Task: estimate the r²SCAN result for IrMgSr₂O₆ (Fm3̄m, cubic).
Answer: Vzz(Sr) 0.20 ×10²¹ V/m², EFG asymmetry (Sr) 0.00, magnitude of e²qQ/h at the Sr site 1.49 MHz, highest Sr NQR frequency 0.249 MHz, Vzz(Mg) 0.00 ×10²¹ V/m² and Vzz(O) 7.30 ×10²¹ V/m²

Task: estimate the r2SCAN+rVV10 result for Tl₂TeI₄Cl₂ (C2/m, monoclinic).
Answer: Vzz(Tl) -4.26 ×10²¹ V/m², EFG asymmetry (Tl) 0.88, Vzz(Te) 21.3 ×10²¹ V/m², EFG asymmetry (Te) 0.01, Vzz(I) 52.1 ×10²¹ V/m² and EFG asymmetry (I) 0.14

Task: estimate the r²SCAN result for InZnAg₂Ca₄ (R3̄m, rhombohedral).
Answer: Vzz(Ag) -0.35 ×10²¹ V/m², EFG asymmetry (Ag) 0.00, Vzz(Zn) -0.17 ×10²¹ V/m², EFG asymmetry (Zn) 0.00, magnitude of e²qQ/h at the Zn site 0.506 MHz and highest Zn NQR frequency 0.152 MHz

Q: What does r²SCAN give for K₄UO₁₀P₂ (P4₂/nmc, tetragonal)?
A: The Vzz(P) is -3.60 ×10²¹ V/m² and the EFG asymmetry (P) is 0.93.

Q: What does r²SCAN give for glaserite-type Na₂BaMgP₂O₈ (P3̄m1, trigonal)?
A: The Vzz(Na) is -0.037 ×10²¹ V/m², the EFG asymmetry (Na) is 0.00, the magnitude of e²qQ/h at the Na site is 0.093 MHz, the highest Na NQR frequency is 0.046 MHz, the Vzz(Ba) is -13.0 ×10²¹ V/m² and the EFG asymmetry (Ba) is 0.00.

Task: estimate the r²SCAN result for ordered Sc₂Ga₂.₅Al₀.₅ (P4/m, tetragonal).
Answer: Vzz(Sc) -2.80 ×10²¹ V/m², EFG asymmetry (Sc) 0.63, magnitude of e²qQ/h at the Sc site 14.9 MHz, highest Sc NQR frequency 3.06 MHz, Vzz(Al) 0.05 ×10²¹ V/m² and EFG asymmetry (Al) 0.00

Q: What does r²SCAN give for In₂MgGeO₆ (R3, rhombohedral)?
A: The Vzz(Mg) is 0.50 ×10²¹ V/m², the EFG asymmetry (Mg) is 0.00, the magnitude of e²qQ/h at the Mg site is 2.41 MHz, the highest Mg NQR frequency is 0.724 MHz, the Vzz(Ge) is 0.58 ×10²¹ V/m² and the EFG asymmetry (Ge) is 0.00.

Q: What does r2SCAN+rVV10 give for Pt₂Te₄Cl (R3̄m, rhombohedral)?
A: The Vzz(Cl) is 6.67 ×10²¹ V/m², the EFG asymmetry (Cl) is 0.00, the magnitude of e²qQ/h at the Cl site is 13.2 MHz and the highest Cl NQR frequency is 6.59 MHz.

Task: estimate the r²SCAN result for In₂Au₈Y (C2/m, monoclinic).
Answer: Vzz(Y) 6.58 ×10²¹ V/m², EFG asymmetry (Y) 0.38, Vzz(In) 7.21 ×10²¹ V/m², EFG asymmetry (In) 0.90, magnitude of e²qQ/h at the In site 135 MHz and highest In NQR frequency 20.9 MHz

Q: What does r²SCAN give for Ru2AsP3 (Pm)?
A: The Vzz(As) is -18.5 ×10²¹ V/m², the EFG asymmetry (As) is 0.91, the magnitude of e²qQ/h at the As site is 139 MHz and the highest As NQR frequency is 78.6 MHz.

Task: estimate the r2SCAN+rVV10 result for Ca₃AtCl₅ (Cmmm, orthorhombic).
Answer: Vzz(At) 34.6 ×10²¹ V/m² and EFG asymmetry (At) 0.64

Q: What does r2SCAN+rVV10 give for GaHg₂KBr₄ (Fddd, orthorhombic)?
A: The Vzz(K) is -2.20 ×10²¹ V/m², the EFG asymmetry (K) is 0.11, the magnitude of e²qQ/h at the K site is 3.20 MHz, the highest K NQR frequency is 1.60 MHz, the Vzz(Ga) is 0.85 ×10²¹ V/m² and the EFG asymmetry (Ga) is 0.83.

Q: What does r²SCAN give for TiHfAs (Pnma, orthorhombic)?
A: The Vzz(Hf) is 4.42 ×10²¹ V/m², the EFG asymmetry (Hf) is 0.92, the magnitude of e²qQ/h at the Hf site is 360 MHz, the highest Hf NQR frequency is 70.2 MHz, the Vzz(Ti) is -1.73 ×10²¹ V/m² and the EFG asymmetry (Ti) is 0.58.

Q: What does r2SCAN+U give for FeBiBa₂O₆ (Fm3̄m, cubic)?
A: The Vzz(O) is 12.4 ×10²¹ V/m², the EFG asymmetry (O) is 0.00, the magnitude of e²qQ/h at the O site is 7.70 MHz and the highest O NQR frequency is 2.31 MHz.

Task: estimate the r2SCAN+rVV10 result for Tl₂Na₂P₂Se₆ (C2/m, monoclinic).
Answer: Vzz(Na) -1.24 ×10²¹ V/m², EFG asymmetry (Na) 0.90, magnitude of e²qQ/h at the Na site 3.11 MHz, highest Na NQR frequency 1.75 MHz, Vzz(Tl) 3.46 ×10²¹ V/m² and EFG asymmetry (Tl) 0.23

Q: What does r²SCAN give for Ca2Au3Ga4Sb (P-4m2)?
A: The Vzz(Ca) is 1.80 ×10²¹ V/m², the EFG asymmetry (Ca) is 0.29, the magnitude of e²qQ/h at the Ca site is 1.77 MHz, the highest Ca NQR frequency is 0.377 MHz, the Vzz(Sb) is -20.0 ×10²¹ V/m² and the EFG asymmetry (Sb) is 0.00.

Q: What does r2SCAN+U give for CsTl2FeF6 (P21/c)?
A: The Vzz(Fe) is 1.55 ×10²¹ V/m² and the EFG asymmetry (Fe) is 0.37.

Q: What does r²SCAN give for Co₂TaZr (Amm2, orthorhombic)?
A: The Vzz(Zr) is 4.64 ×10²¹ V/m², the EFG asymmetry (Zr) is 0.53, the magnitude of e²qQ/h at the Zr site is 19.7 MHz, the highest Zr NQR frequency is 5.64 MHz, the Vzz(Ta) is 4.69 ×10²¹ V/m² and the EFG asymmetry (Ta) is 0.14.

Q: What does r²SCAN give for HfTi2NbC4 (P2/m)?
A: The Vzz(Hf) is 2.25 ×10²¹ V/m², the EFG asymmetry (Hf) is 0.40, the magnitude of e²qQ/h at the Hf site is 184 MHz, the highest Hf NQR frequency is 38.7 MHz, the Vzz(Nb) is -1.76 ×10²¹ V/m² and the EFG asymmetry (Nb) is 0.46.

Task: estimate the r²SCAN result for Ir₁₂Y₂P₇ (P3̄, trigonal).
Answer: Vzz(Y) -0.84 ×10²¹ V/m² and EFG asymmetry (Y) 0.00

Q: What does r2SCAN+rVV10 give for GaInMgSe₄ (I4̄, tetragonal)?
A: The Vzz(Mg) is 0.038 ×10²¹ V/m², the EFG asymmetry (Mg) is 0.00, the magnitude of e²qQ/h at the Mg site is 0.183 MHz, the highest Mg NQR frequency is 0.055 MHz, the Vzz(In) is -0.034 ×10²¹ V/m² and the EFG asymmetry (In) is 0.00.

Q: What does r²SCAN give for BiRhNa (P4/nmm, tetragonal)?
A: The Vzz(Na) is -0.41 ×10²¹ V/m², the EFG asymmetry (Na) is 0.00, the magnitude of e²qQ/h at the Na site is 1.02 MHz, the highest Na NQR frequency is 0.510 MHz, the Vzz(Rh) is 0.24 ×10²¹ V/m² and the EFG asymmetry (Rh) is 0.00.

Q: What does r²SCAN give for Y2MgRu5Si2 (P4/mbm)?
A: The Vzz(Si) is 1.00 ×10²¹ V/m² and the EFG asymmetry (Si) is 0.46.

Task: estimate the r²SCAN result for Co₂BaAsP (I4mm, tetragonal).
Answer: Vzz(Ba) -9.87 ×10²¹ V/m², EFG asymmetry (Ba) 0.00, magnitude of e²qQ/h at the Ba site 56.3 MHz, highest Ba NQR frequency 28.2 MHz, Vzz(Co) -1.71 ×10²¹ V/m² and EFG asymmetry (Co) 0.51

Q: What does r²SCAN give for MnZrTiSe4 (Cm)?
A: The Vzz(Mn) is -2.36 ×10²¹ V/m², the EFG asymmetry (Mn) is 0.39, the magnitude of e²qQ/h at the Mn site is 18.8 MHz, the highest Mn NQR frequency is 5.49 MHz, the Vzz(Zr) is -3.45 ×10²¹ V/m² and the EFG asymmetry (Zr) is 0.05.

Q: What does r²SCAN give for Sr2PdZn3Ga4 (P-4m2)?
A: The Vzz(Sr) is 0.85 ×10²¹ V/m², the EFG asymmetry (Sr) is 0.54, the magnitude of e²qQ/h at the Sr site is 6.29 MHz, the highest Sr NQR frequency is 1.02 MHz, the Vzz(Pd) is 3.59 ×10²¹ V/m² and the EFG asymmetry (Pd) is 0.00.

Task: estimate the r²SCAN result for Bi₆MgO₁₅P₂ (C2, monoclinic).
Answer: Vzz(Mg) 1.89 ×10²¹ V/m², EFG asymmetry (Mg) 0.80, magnitude of e²qQ/h at the Mg site 9.11 MHz and highest Mg NQR frequency 2.49 MHz

Task: estimate the r²SCAN result for Al₄Au₈La (I4/mmm, tetragonal).
Answer: Vzz(La) 5.75 ×10²¹ V/m², EFG asymmetry (La) 0.00, magnitude of e²qQ/h at the La site 28.7 MHz, highest La NQR frequency 6.14 MHz, Vzz(Al) -0.76 ×10²¹ V/m² and EFG asymmetry (Al) 0.07

Q: What does r2SCAN+rVV10 give for CuYSrTeSe₂ (Cmcm, orthorhombic)?
A: The Vzz(Cu) is 1.60 ×10²¹ V/m², the EFG asymmetry (Cu) is 0.36, the magnitude of e²qQ/h at the Cu site is 8.49 MHz, the highest Cu NQR frequency is 4.33 MHz, the Vzz(Te) is -9.57 ×10²¹ V/m² and the EFG asymmetry (Te) is 0.11.

Task: estimate the r²SCAN result for AlY₂Si₂ (P4/mbm, tetragonal).
Answer: Vzz(Y) 4.04 ×10²¹ V/m², EFG asymmetry (Y) 0.72, Vzz(Al) -1.10 ×10²¹ V/m², EFG asymmetry (Al) 0.00, magnitude of e²qQ/h at the Al site 3.91 MHz and highest Al NQR frequency 1.17 MHz

Task: estimate the r2SCAN+U+rVV10 result for MnAgK₂Br₆ (P2₁/c, monoclinic).
Answer: Vzz(Mn) 1.11 ×10²¹ V/m², EFG asymmetry (Mn) 0.59, magnitude of e²qQ/h at the Mn site 8.85 MHz and highest Mn NQR frequency 2.51 MHz

Task: estimate the r²SCAN result for EuKPO₄ (Pnma, orthorhombic).
Answer: Vzz(K) 1.20 ×10²¹ V/m², EFG asymmetry (K) 0.06, magnitude of e²qQ/h at the K site 1.75 MHz, highest K NQR frequency 0.874 MHz, Vzz(Eu) -10.8 ×10²¹ V/m² and EFG asymmetry (Eu) 0.87